Computed values

compound & symmetry & system & functional & IP [eV] \\
\hline
Y2Sc3N5 & Immm & (010) surface, 9.3 Å film & DFT-PBE & 3.3 \\
SrCa2F6 & Immm & (110) surface, film 6.5 angstroms in thickness & DFT-PBE & 7.8 \\
lithium tetrathiophosphate & I-42m & (100) surface, film 11.2 angstroms in thickness & DFT (LDA) & 5.7 \\
clinopyroxene MgGeO3 & C2/c & (001) surface, 5.1 Å film & DFT-PBEsol & 6.4 \\